In₄Pd₃ (C2/m) / PBEsol / formation energy -0.37 eV atom⁻¹